Simulation summary

Q: What does r2SCAN+rVV10 give for K/Ta co-doped perovskite BaTiO₃ (1 K_Ba + 1 Ta_Ti per 8 f.u.) (one quasi-random cell, stress-free, space group Cm) (remark: not checked against measurements)?
A: The normalized projection of the VBM onto O atoms is 0.99, the fractional contribution of titanium to the conduction band edge is 0.77, the fractional contribution of tantalum to the conduction band edge is 0.14 and the fractional contribution of oxygen to the conduction band edge is 0.08.

Q: What does harmonic transition-state theory on rev-vdW-DF2 give for *HCOOH → *CHOH + *O on Mo(321) predosed with chlorine to 7.2 atoms nm⁻² (1.11 nm² cell) (remark: this method missed its lab check on clean surfaces' barriers; the layer rearranges into a higher form than its reference, and a lower one may exist; any barrier to entering the layer is left out)?
A: The log10 of the unblocked reaction probability per gas-surface encounter at 300 °C (no blocking by the layer) is 0.0.

Task: estimate the rev-vdW-DF2 result for the band of the symmetric Mo-N stretch of N bonded to three Ga and Mo (mixed with the Ga-N stretch of N bonded to three Ga and Mo; one mode per cell) at the reacting site after the step MoO2Cl2 → MoO2Cl* + Cl* on bare GaN(10-10) (1.0 nm² cell) (remark: the product may have lower forms).
Answer: harm. freq. 671 cm^-1

Task: estimate the LC-ωPBE-D3(BJ)/SMD//B3LYP-D4 with no outer waters and a literature proton hydration energy result for the (2+/+) half-cell of aqueous [TiF₂(H₂O)₄] (remark: the same calculation in ωB97M-V/SMD missed its lab check; the method's mean absolute error on like measurements is 0.44 V).
Answer: standard potential E° vs. SHE 1.17 V